Mo2OsTe4 [P-1]
functional: r2SCAN
volume: 26.0 Å³ per atom

(10-10)-oriented Zr3PtNi2Zn3 surface [P-62m], film thickness 18.0 Å
functional: MS-PBEl
density of states within about 0.2 eV of the Fermi level: 0.731 states/eV per atom

Ta3Ni [Pm-3n], Co substituting for Ni, 1 in 8
functional: PBEsol
density of states within about 0.4 eV of the Fermi level: 0.976 states/eV per atom

(110)-oriented Hf2ZrCoCu2Al3 surface [Amm2], film thickness 5.6 Å
functional: r2SCAN
work function: 3.88 eV

Na2ZnSnS4 [I-42m]
functional: LDA
elastic constant C11: 51.81 GPa
elastic constant C12: 49.86 GPa
elastic constant C13: 37.32 GPa
elastic constant C33: 80.64 GPa
elastic constant C44: -0.28 GPa

Ti5Al11 [P4mm], neutral Al vacancy defect (site 5 of 7), supercell of 32 atoms
functional: optB86b-vdW
density of states within about 0.4 eV of the Fermi level: 0.522 states/eV per atom

CaCu8As4 [I4/m], neutral Cu vacancy defect (11-fold site), 26-atom supercell, referenced to the pure elements
functional: PBEsol
remark: doubtful: it relaxed to a cell whose proportions differ from the given one's by over 8%
formation energy: 0.53 eV

TiMn2Ga5 [I4/mmm]
functional: PBEsol+SOC
density of states within about 0.2 eV of the Fermi level: 0.422 states/eV per atom
largest spin moment on one atom: 2.324 μB
largest orbital moment on one atom, in size: 0.018 μB